Computed values

With r²SCAN on r²SCAN+rVV10 geometries, we obtain for a surface Zr atom (bonded to 6 O, and to F of the adsorbate; 1.2 Å below the adsorbate-free surface's top heavy atom) beside reacted CF2 (split into CHFO (with OH from the slab, on Zr) and F (on Zr)) on hydroxyl-covered monoclinic ZrO2(-111) with a bridging OH density of 4.5 × 10¹⁴ cm⁻² (adsorption density 0.75 nm⁻²) (remark: other products may be lower) a net Bader charge of the zirconium atom in the ground state of 2.71 e and a Bader atomic charge q(Zr) in the core-hole final state, hole charge counted of 2.78 e.